Q: What does HSE06 give for Hf-site Mg adjacent to Hf-site W in ordered Hf₀.₅Zr₀.₅O₂ [Pc] (polar orthorhombic phase, Hf and Zr in alternate (001) planes, charge +1, spin 1/2, about C1 symmetry, nucleus: W with 7 O at 1.77 to 2.27 Å, part of the defect, 3.77 Å from the atom with the most spin) (remark: transition-metal guests' couplings missed their lab check; the PAW potential made test molecules' isotropic parts too large; the isotropic part lacks core polarization; in a test radical the isotropic part was over 25% off the all-electron value)?
A: The ¹⁸³W hyperfine tensor principal value of smallest magnitude is -0.52 MHz, the principal ¹⁸³W hyperfine coupling constant (second largest in magnitude) is -0.59 MHz and the largest-magnitude principal value of the ¹⁸³W hyperfine tensor is -0.89 MHz.